Computed values

Al₄(P₂S₆)₃ (space group No. 5) by r2SCAN+rVV10 -> D_calc 2.53 g/cm³, energy above the lowest-energy combination of other phases -15 meV/atom, cohesive energy per atom 3.89 eV per atom
LiNO3 (space group R-3c) by DFT (r2SCAN) -> D_calc 2.42 g/cm³, energy above the lowest-energy combination of other phases -268 meV/atom, cohesive energy per atom 4.01 eV per atom; vs measured: density 2.4 g/cm³ (298 K)
ordered CuIn₀.₅Ga₀.₅S₂ (space group No. 121) by r2SCAN+rVV10 -> D_calc 4.66 g/cm³, energy above the lowest-energy combination of other phases 3 meV/atom, cohesive energy per atom 3.95 eV per atom
cadmium diarsenide (CdAs₂) (space group No. 98) by r2SCAN+rVV10 -> D_calc 5.83 g/cm³, energy above the lowest-energy combination of other phases -25 meV/atom, cohesive energy per atom 2.62 eV per atom; vs measured: density 5.64 g/cm³ (tetragonal)
orthorhombic perovskite sodium magnesium hydride by DFT (r2SCAN) -> D_calc 1.53 g/cm³, energy above the lowest-energy combination of other phases -17 meV/atom, cohesive energy per atom 2.26 eV per atom
Na₂ZrGe₂O₇ (space group No. 2) by DFT (r2SCAN) -> D_calc 4.06 g/cm³, energy above the lowest-energy combination of other phases -6 meV/atom, cohesive energy per atom 5.34 eV per atom
strontium orthoplumbate (Sr₂PbO₄) (space group No. 55) by DFT (r2SCAN) -> D_calc 6.75 g/cm³, energy above the lowest-energy combination of other phases -41 meV/atom, cohesive energy per atom 4.81 eV per atom
Th₂MnC₄ (space group No. 72) by DFT (r2SCAN) -> D_calc 9.25 g/cm³, energy above the lowest-energy combination of other phases 32 meV/atom, cohesive energy per atom 6.82 eV per atom, DOS at the Fermi level 0.38 per eV per atom
copper disulphide (CuS₂) (space group No. 58) by r2SCAN+rVV10 -> D_calc 4.38 g/cm³, energy above the lowest-energy combination of other phases -21 meV/atom, cohesive energy per atom 3.64 eV per atom, DOS at the Fermi level 0.41 per eV per atom; vs measured: CuS2 (pyrite type, Pa-3): density 4.24 g/cm³
TlOH·H2O (space group P21/c) by rev-vdW-DF2 -> D_calc 5.64 g/cm³, energy above the lowest-energy combination of other phases -6 meV/atom
Sr2OTe (space group P4/nmm) by DFT (r2SCAN) -> D_calc 4.24 g/cm³, energy above the lowest-energy combination of other phases 255 meV/atom, cohesive energy per atom 4.43 eV per atom
Ca₂NI (space group No. 166) by r2SCAN+rVV10 -> D_calc 4.09 g/cm³, energy above the lowest-energy combination of other phases -87 meV/atom, cohesive energy per atom 4.09 eV per atom
NaGeSbTe₃ (space group No. 156) by r2SCAN+rVV10 -> D_calc 5.61 g/cm³, energy above the lowest-energy combination of other phases 24 meV/atom, cohesive energy per atom 2.94 eV per atom; vs measured: Ge0.5Na0.5Sb0.5Te1.5 (alloy, cubic, Fm-3m): density 5.64 g/cm³ (X-ray density, metastable, quenched)
CrCl₂F (space group No. 71) by r2SCAN+rVV10 -> D_calc 3.15 g/cm³, energy above the lowest-energy combination of other phases 20 meV/atom, cohesive energy per atom 3.90 eV per atom
AlPS4 (space group P-42c) by r2SCAN+rVV10 -> D_calc 2.15 g/cm³, energy above the lowest-energy combination of other phases -16 meV/atom, cohesive energy per atom 3.94 eV per atom
rutile tin(IV) oxide by r2SCAN+rVV10 -> D_calc 6.95 g/cm³, cohesive energy per atom 5.01 eV per atom; vs measured: density 6.95 g/cm³ (cassiterite, single crystal), cohesive energy 330 kcal/mol, or 4.77 eV per atom (rutile)